Calculated properties

CsRbSrSn2S4 (Cm) / LAK (remark: doubtful: it includes the strain energy of another functional's geometry) / enthalpy of formation -1.29 eV per atom